Computed values

With DFT (PBEsol), we obtain for AgGaOS(001) (P2_1/c, #14) (11.6 Å film) a surface energy of 0.48 J/m2.

With WC, we obtain for ZrCu2Zn(110) (Fm-3m, #225) (6.5 Å film) (remark: doubtful: it includes the strain energy of another functional's geometry) a surface energy of 2.20 J/m2.

Calculations on YRh4Ga2Al(10-10) (R-3m, #166) (6.2 Å film) with DFT (r2SCAN) yield a surface energy of 1.80 J/m2.

Calculations on HfZn8(100) (I4/mmm, #139) (8.3 Å film) with MACE-MPA-0 (machine-learned potential) yield a surface energy of 0.91 J/m2.

With DFT (r2SCAN), we obtain for Si2CGe(100) (C2, #5) (17.2 Å film) a surface energy of 1.16 J/m2.

With PET-OMat-S (machine-learned potential), we obtain for NiS2(100) (Pnnm, #58) (13.6 Å film) a surface energy of 0.53 J/m2.

With DFT (PBEsol), we obtain for the (11-20) surface of CaYPt4Sn2 (P-6m2) (9.0 Å film) a surface energy of 1.23 J/m2.

With PET-OMat-S (machine-learned potential), we obtain for Sc2CuGa2(100) (P4/mbm, #127) (9.7 Å film) a surface energy of 1.37 J/m2.

With WC, we obtain for the (101) surface of Ta4PtNi (P4/mcc) (7.8 Å film) (remark: doubtful: it includes the strain energy of another functional's geometry) a surface energy of 3.01 J/m2.

Calculations on TaH2(111) (Fm-3m, #225) (5.2 Å film) with DFT (PBEsol) yield a surface energy of 1.38 J/m2.

Calculations on Ti2Co3Si(10-10) (P6_3/mmc, #194) (8.3 Å film) with r2SCAN+rVV10 (remark: doubtful: it includes the strain energy of another functional's geometry) yield a surface energy of 3.17 J/m2.

Calculations on the (110) surface of Zr2TiNbN4 (P4mm) (8.9 Å film) with DFT (r2SCAN) yield a surface energy of 1.35 J/m2.

With hybrid DFT (HSE06), we obtain for Tl2Cu2GeTe4(110) (Fmm2, #42) (12.4 Å film) a surface energy of 0.13 J/m2.

With MACE-MPA-0 (machine-learned potential), we obtain for the (010) surface of Ca5MgS6 (C2/m) (11.8 Å film) a surface energy of 0.87 J/m2.

Calculations on Ba5Sb4(001) (Cmce, #64) (13.5 Å film) with DFT (PBEsol) yield a surface energy of 0.42 J/m2.

Calculations on Au2Cu(001) (I4/mmm, #139) (5.7 Å film) with DFT (r2SCAN) yield a surface energy of 0.85 J/m2.

With HISS, we obtain for La3ZnIn2(10-10) (P-3m1, #164) (9.4 Å film) (remark: doubtful: it includes the strain energy of another functional's geometry) a surface energy of 0.89 J/m2.

Calculations on WNi2(110) (Immm, #71) (10.6 Å film) with hybrid DFT (HSE06) (remark: doubtful: it includes the strain energy of another functional's geometry) yield a surface energy of 2.70 J/m2.

Calculations on monoclinic Lu2O3(100) (17.9 Å film) with CHGNet 0.3.0 (machine-learned potential) yield a surface energy of 1.04 J/m2.

With DFT (PBEsol), we obtain for FeAsSe(010) (P2_1/c, #14) (8.7 Å film) a surface energy of 1.31 J/m2.

Calculations on TiPt2Cu(110) (P4/mmm, #123) (11.4 Å film) with DFT-LDA (remark: doubtful: it includes the strain energy of another functional's geometry) yield a surface energy of 1.74 J/m2.

With r2SCAN+rVV10, we obtain for the (110) surface of HfZr3Pd2 (P4mm) (9.3 Å film) (remark: doubtful: it includes the strain energy of another functional's geometry) a surface energy of 2.07 J/m2.

Calculations on Sc6GeTe5(010) (C2/m, #12) (12.2 Å film) with PET-MAD-S 1.6 (machine-learned potential) yield a surface energy of 0.65 J/m2.

Calculations on In3Ga2PAs4(010) (Cm, #8) (4.2 Å film) with optPBE-vdW (remark: doubtful: it includes the strain energy of another functional's geometry) yield a surface energy of 0.51 J/m2.